Simulation summary

PET-OMat-S (machine-learned potential) run on W15Co (Pm-3m) finished: B0 = 281 GPa